Computed values

| Formula | Symmetry | Theory | Mean electron mass [m_e] |
|---|---|---|---|
| CdPt3O6 | Cmmm | r2SCAN | 2.82 |
| WMo2Se6 | P3m1 | r²SCAN+D4 | 0.77 |
| Sn2SeBr2 | R-3m | r2SCAN | 0.30 |
| LiAuC2 | P-6m2 | r²SCAN+D4 | 0.23 |
| SnP2S6 | R3 | r2SCAN | 0.69 |
| AlGePo | R-3m | r²SCAN+rVV10 | 0.07 |
| Ba2FeTaO6 | Fm-3m | r2SCAN | 3.19 |
| RbSbO2 | C2/c | r2SCAN | 1.04 |
| YAgO2 | R-3m | r2SCAN | 0.65 |
| SrMg5Sb2As2 | P-3m1 | r²SCAN, without spin-orbit coupling | 0.37 |
| AlSiTe3 | P-31m | r²SCAN+D4 | 0.44 |
| HfSnO4 | P2/c | r2SCAN | 0.49 |